DFT results

Br14 C20 N4 (space group No. 2), pressurized to 3 GPa / PET-MAD-S 1.6+D3(BJ) (machine-learned potential) / cell volume per atom: 16.5 Å^3/atom
Ba3WO6 (tribarium tungstate) (space group No. 225), pressurized to 10 GPa / HSE / cell volume per atom: 16.0 Å^3/atom
C2 Ga1 Ge1 V4 (space group No. 187) / r²SCAN / cell volume per atom: 11.8 Å^3/atom
TaP (tantalum phosphide) (space group No. 109), uniaxial strain ε = +1.6% along [110] / GGA-PBEsol / cell volume per atom: 15.6 Å^3/atom
Ba3 Ca1 Hf2 O8 (space group No. 164) / SevenNet-l3i5 (machine-learned potential) / cell volume per atom: 18.5 Å^3/atom
Bi2 Ge2 Te5 (space group No. 8), +1.6% biaxial strain parallel to (100) / r²SCAN / cell volume per atom: 34.2 Å^3/atom
Ba1 O8 Pb2 Ta2 (space group No. 160) / SevenNet-l3i5+D3(BJ) (machine-learned potential) / cell volume per atom: 17.2 Å^3/atom
MgHgBeS3 (space group P3m1) / PET-MAD-S 1.6+D3(BJ) (machine-learned potential) / cell volume per atom: 20.5 Å^3/atom